Calculated properties

According to r²SCAN+rVV10, the reaction Hf(NMe2)4 → C8H23HfN4* + H* (by C-H scission; Hf(NMe2)4 = tetrakis(dimethylamido)hafnium) at a full inhibitor layer of pyridine (bound by pyridine → C5H4N* + ½ H2; 4.7 per nm²), less one molecule per cell, on bare (110) face of tungsten (lateral cell area: 1.48 nm²) (remark: not checked against measurements; the inhibitors move aside, over an unknown barrier) has a saddle-point energy relative to the isolated reactants of 0.15 eV, an Ea from the adsorbed state of 1.30 eV, a TS energy on the inhibited surface relative to that on the uninhibited surface, each at its best site of 3.77 eV and a ΔE, separated reactants → adsorbed products of -0.14 eV. According to rev-vdW-DF2//r²SCAN+rVV10, the reaction O-Sn(NMe2)3* + O3 → O-Sn(NMe2)2(NMeCH2-OOOH)* (oxidant's insertion; following O-H* + Sn(NMe2)4 → O-Sn(NMe2)3* + HNMe2; the grafted Sn is bonded to one O of the surface) on α-cristobalite SiO₂(101) with 4.9 Q3 silanols (single Si-OH) per nm² (1.63 nm² slab cell) (remark: not checked against measurements; a higher saddle may lie on the way; a lower path may exist; one determinant describes ozone poorly) has an energy of the transition state above the separated reactants of -0.51 eV and a ΔE‡_rev (referenced to an intermediate) of 1.80 eV. At the rev-vdW-DF2 on r²SCAN+rVV10 geometries level, the reaction Al-O + NH3 → Al-NH2 + H-O of one molecule with one Al-O bond in amorphous Al2O3 (mean over 3 typical bonds) (remark: barely checked against measurements; a learned potential made the glass; probably about 0.2 eV too low, to judge by coupled cluster on molecules; the search is unsure in glasses with a metal; at some sites the attacked bond doesn't fully break; at some sites a higher saddle may lie on the way) shows a saddle-point energy (isolated molecule + pristine glass taken as zero) of 2.67 eV. At the r²SCAN+rVV10 level, the reaction HfCp(NMe2)3 → C11H22HfN3* + H* (by C-H scission; HfCp(NMe2)3 = (cyclopentadienyl)tris(dimethylamido)hafnium) at a full inhibitor layer of ethanethiol (bound by EtSH → C2H5S* + ½ H2; 6.3 per nm²) on bare (0001) face of ruthenium (lateral cell area: 1.57 nm²) (remark: not checked against measurements; an unconfirmed saddle) shows a saddle-point energy relative to the isolated reactants of 2.08 eV, an Ea from the adsorbed state of 2.81 eV and a TS energy on the inhibited surface relative to that on the uninhibited surface, each at its best site of 5.14 eV. According to rev-vdW-DF2//r²SCAN+rVV10, the reaction N-H* + Ru(tmm)(CO)3 → N-Ru(CO)3(tmm·H)* (Ru(tmm)(CO)3 = tricarbonyl(trimethylenemethane)ruthenium) at a full inhibitor layer of acetic acid (bound by AcOH + NH2* → C2H3O2* + NH3; 4.3 per nm²) on non-crystalline Si₃N₄ with 4.3 surface NH₂ and 4.3 surface NH per square nanometer (lateral cell area: 1.16 nm²) (remark: not checked against measurements; its edge-sharing tetrahedra may be unusually reactive; one patch of a glass that a learned potential made; other bonds change too; the slab has a lower form) has a saddle-point energy relative to the isolated reactants of 2.10 eV, an Ea from the adsorbed state of 2.66 eV, a TS energy on the inhibited surface relative to that on the uninhibited surface, each at its best site of 1.72 eV and a ΔE, separated reactants → adsorbed products of 1.15 eV. At the ωB97M-V//r²SCAN+rVV10 level, the reaction O-[C3H9Si]* + Hf(NMe2)4 → O-Hf(NMe2)3* + [C3H9Si]NMe2 (Hf(NMe2)4 = tetrakis(dimethylamido)hafnium) at a full inhibitor layer of hexamethyldisilazane (bound by SiMe3(NHSiMe3) + H* → SiC3H9* + SiC3H11N; 2.5 per nm²), less one molecule per cell, on amorphous HfO2 with 6.7 OH per nm² (1.19 nm² cell) (remark: not checked against measurements; from a constrained structure, not a true saddle; one patch of a glass that a learned potential made; other bonds change too) shows a saddle-point energy relative to the isolated reactants of -0.36 eV and an Ea from the adsorbed state of 0.78 eV. At the optB88-vdW//r²SCAN+rVV10 level, the reaction RuCp2 → C10H9Ru* + H* (by C-H scission, with the H going to the surface's N; RuCp2 = bis(cyclopentadienyl)ruthenium) at a full inhibitor layer of ethanol (bound by EtOH → C2H5O* + ½ H2; 6.7 per nm²), less one molecule per cell, on clean TiN(100) (lateral cell area: 1.78 nm²) (remark: not checked against measurements; a lower path may exist) shows a saddle-point energy relative to the isolated reactants of 1.71 eV and a TS energy on the inhibited surface relative to that on the uninhibited surface, each at its best site of 1.40 eV.